Simulation summary

Q: What does r²SCAN give for In3ScS6 (space group No. 146)?
A: The lattice thermal conductivity along the a axis at 300 K from the Boltzmann transport equation with r2SCAN is 2.61 W/(m·K), the κ_lat,b (300 K, BTE, r2SCAN) is 2.61 W/(m·K), the c-axis κ_lat at 300 K from first-principles Boltzmann transport (r²SCAN) is 3.11 W/(m·K), the phonon mean free path at 50% cumulative lattice thermal conductivity at 300 K (BTE, r2SCAN) is 56.1 nm, the r2SCAN-BTE orientationally averaged lattice thermal conductivity at 300 K in the isotopically pure limit is 2.78 W/(m·K) and the proportion of heat-carrying phonon scattering due to four-phonon interactions in an r2SCAN BTE calculation at 300 K is 6.8 %.